With DFT (PBEsol), we obtain for Ta substituting for W in Mo9W in P4/mmm (1-in-4 replacement) a substitutional energy of -0.55 eV.

With r2SCAN meta-GGA, we obtain for the (100) face of sodium tetrathiotantalate in I-42m (15.4 Å thick) an electron affinity χ of 3.47 eV.

With HSEsol, we obtain for Sn3Yb5 in I4/mcm a density of states N(E) averaged over approximately EF ± 0.4 eV of 0.617 states/eV per atom.

With DFT-LDA, we obtain for Zr3GaN in Cmcm a density of states N(E) averaged over approximately EF ± 0.4 eV of 0.620 states/eV per atom.

With r2SCAN meta-GGA, we obtain for F2MnO8P2V in P-1 a length of lattice vector a of 5.045 Å, a lattice constant b of 5.078 Å and a lattice parameter c of 7.225 Å.

Calculations on Ru4Ni3 in C2/m with HLE17 yield a density of states N(E) averaged over approximately EF ± 0.2 eV of 1.173 states/eV per atom.

Calculations on the (110) face of In3PtY4 in P4/mmm (10.0 Å thick) with r2SCAN meta-GGA (remark: doubtful) yield a density of states N(E) averaged over approximately EF ± 0.2 eV of 0.595 states/eV per atom.

Calculations on the (001) face of Au4Ba3Cu2 in C2/m (8.7 Å thick) with r2SCAN meta-GGA (remark: doubtful) yield a density of states N(E) averaged over approximately EF ± 0.2 eV of 0.320 states/eV per atom.

With DFT (PBEsol), we obtain for the neutral Si vacancy (6-fold site) in OSi10Sr10 in C2/m (supercell of 42 atoms) a density of states N(E) averaged over approximately EF ± 0.4 eV of 0.346 states/eV per atom.

With DFT-LDA, we obtain for the neutral Zr vacancy (next to 2 Mg, 4 Sc and 6 Zr) in MgScZr2 in Pmm2 (32-atom supercell, referenced to the pure elements) (remark: doubtful: it includes the strain energy of another functional's geometry) a defect formation enthalpy ΔHf of 2.57 eV.

With N12-SX, we obtain for AgAuBa4F2O4 in C2/m a theoretical E_gap of 3.65 eV.

Calculations on the neutral Cu vacancy in Al4CuRu3 in Pmmm (supercell of 32 atoms) with r2SCAN meta-GGA yield a density of states N(E) averaged over approximately EF ± 0.4 eV of 0.324 states/eV per atom.

With HSE06 hybrid DFT, we obtain for CuHg2AlS4 in I-4 a theoretical maximum bandgap in the neighbourhood of the Fermi energy of 1.365 eV and a theoretical HOMO-LUMO gap of 1.365 eV.

Calculations on Ca substituting for Ba in Ba3Nb4O12 in Im-3m (1-in-6 replacement) with r2SCAN meta-GGA (remark: doubtful) yield a density of states N(E) averaged over approximately EF ± 0.4 eV of 0.178 states/eV per atom.

With DFT (PBEsol), we obtain for the (100) face of MoSiZr in Pnma (10.4 Å thick) a density of states N(E) averaged over approximately EF ± 0.2 eV of 0.721 states/eV per atom.

With r2SCAN+rVV10, we obtain for the (110) face of Mg2NiY in Cmcm (11.1 Å thick) (remark: doubtful: it includes the strain energy of another functional's geometry) an E_surf of 1.31 J m⁻².